Q: What does ωB97M-V//PBE0-D3(BJ) give for the gas-phase reaction SnMe3(iPr) → SnHMe3 + propene (remark: not checked against measurements)?
A: The ΔH$_{rxn}$ at 298 K is 92.2 kJ/mol, the ΔG$_{r}$ at 298 K and 1 bar is 45 kJ/mol, the ΔG$_{r}$ at 500 K and 1 bar is 10 kJ/mol and the ΔG$_{r}$ at 700 K and 1 bar is -24 kJ/mol.